{"compound": "HfN", "space_group": "P63/mmc, No. 194", "system": "-1% biaxial strain in the (0001) plane", "method": "DFT (PBE)", "perpendicular strain ε_⊥ along the (0001) normal [%]": 0.460}
{"compound": "pyrophanite (TiMnO3)", "system": "-3% biaxial strain in the (0001) plane", "method": "r2SCAN meta-GGA", "perpendicular strain ε_⊥ along the (0001) normal [%]": 2.733}
{"compound": "Co8WTaTi2", "space_group": "R3m, No. 160", "system": "+2% biaxial strain in the (0001) plane", "method": "DFT (PBE)", "perpendicular strain ε_⊥ along the (0001) normal [%]": -1.325}
{"compound": "Al3PAsSb", "space_group": "P3m1", "system": "-3% biaxial strain in the (0001) plane", "method": "r2SCAN meta-GGA", "perpendicular strain ε_⊥ along the (0001) normal [%]": 1.523}
{"compound": "Ag2MnSiO4", "space_group": "P-3m1", "system": "+1.5% biaxial strain in the (0001) plane", "method": "PBE+D3(BJ)", "perpendicular strain ε_⊥ along the (0001) normal [%]": -0.679}
{"compound": "Zn2STe", "space_group": "R3m, No. 160", "system": "+1.6% biaxial strain in the (0001) plane", "method": "DFT (PBEsol)", "perpendicular strain ε_⊥ along the (0001) normal [%]": -0.963}
{"compound": "SnHf3Se8", "space_group": "P-3m1, No. 164", "system": "+0.8% biaxial strain in the (0001) plane", "method": "PBE+D3(BJ)", "perpendicular strain ε_⊥ along the (0001) normal [%]": -0.556}
{"compound": "Ge3Hf3N8", "space_group": "P-6", "system": "-2% biaxial strain in the (0001) plane", "method": "r2SCAN meta-GGA", "perpendicular strain ε_⊥ along the (0001) normal [%]": 1.296}